formula	space group	theory	remark	formation energy [eV/atom]	expt.
Zr₂Hf₂MgN₅	No. 8	MS-B86bl	doubtful: it includes the strain energy of another functional's geometry	-1.56	-
V₃Ta₃SiGe₂	No. 189	r2SCAN	-	-0.51	-
Al₈Ru₃FeTi₄	No. 215	AM05	-	-0.51	-
CuGaTe2	P3m1	PBEsol	-	-0.19	CuGaTe2 (I-42d): formation enthalpy = -168.2 kJ/mol, or -0.4358 eV/atom